DFT results

When TiAg [R-3m, no. 166] is calculated with DFT-PBEsol, the density of states within about 0.4 eV of the Fermi level is 1.191 states/eV per atom.
We ran HSE12s on SrMgAg₂In₂ [P-3m1, no. 164] (-0.5% biaxial strain in the (0001) plane) (remark: doubtful) and found that its energy relative to the unstrained cell is 0.501 meV/atom.
We ran DFT-PBEsol on LaCe₅IrSe₂ [Amm2, no. 38] and found that its volume is 23.7 Å³/atom.
When SnIn2GeP4 [Fmm2] (+3% biaxial strain in the (001) plane) is calculated with mBEEF, the density of states within about 0.2 eV of the Fermi level is 0.092 states/eV per atom.
When Mg₂AgBr₅ [Cmcm, no. 63] is calculated with DFT (LDA), the formation energy is -1.33 eV/atom.
We ran PBEsol+DMFT on BaMg₂LaFe [P4/mmm, no. 123] (+2% biaxial strain in the (001) plane, other dimensions held) and found that its largest lasting moment of a d shell in the paramagnet is 0.591 μB, its largest instantaneous moment of a d shell is 1.795 μB and its mass enhancement of the quasiparticles is 1.336.
When HfCoPdIn [P-43m, no. 215] is calculated with DFT-r2SCAN (remark: doubtful), the net magnetic moment is 0.38 μB/atom.
We ran DFT-r2SCAN on ScPt₅ [P6/mmm, no. 191] and found that its volume is 17.6 Å³/atom.
When GeO2 (amorphous) is measured, the Poisson's ratio is 0.21 and the transverse speed of sound is 2.21 km/s (290 K). When GeO2 (rutile, P42/mnm) is measured, the longitudinal speed of sound is 8.56 km/s (298 K). When GeO2 (tetragonal, P42/mnm) is measured, the Debye temperature is 870 K. When cristobalite-type germanium dioxide [P4₁2₁2, no. 92] is calculated with BEEF-vdW, the elastic constant C33 is 36.18 GPa, the elastic constant C44 is 44.59 GPa, the Poisson's ratio (Hill average) is 0.125, the longitudinal speed of sound in a polycrystal is 3.994 km/s, the transverse speed of sound in a polycrystal is 2.614 km/s and the elastic Debye temperature is 342.1 K.
When Cr₂PdTe₆ [P-31m, no. 162] (at 2 GPa) is calculated with DFT (LDA), the density of states within about 0.2 eV of the Fermi level is 0.437 states/eV per atom, the spin polarisation near the Fermi level is 39.29 % and the largest spin moment on one atom is 2.558 μB.
We ran DFT-PBEsol on In₆P₄AsSb [P3m1, no. 156] (at 6 GPa) and found that its volume is 25.0 Å³/atom.
We ran MACE-MPA-0 (machine-learned potential) on Cd₂HgZnS₄ [R3m, no. 160] (remark: without LO-TO splitting) and found that its highest zone-center phonon frequency is 293 cm-1.
We ran DFT-HSE06 on CdSr2RhO5 [Immm] (-2.25% biaxial strain in the (001) plane, other dimensions held) and found that its calculated band gap is 0.00 eV.
When Na5NpO6 [C2/m] (+2.25% biaxial strain in the (100) plane, other dimensions held) is calculated with DFT-PBEsol (remark: without LO-TO splitting), the highest zone-center phonon frequency is 666 cm-1.
We ran DFT-r2SCAN on Sn₃Bi₄ [P-43m, no. 215] (at 2 GPa) and found that its calculated band gap is 0.21 eV.
We ran DFT-r2SCAN on SnCl₂F [I4/mmm, no. 139] and found that its formation energy is -1.54 eV/atom.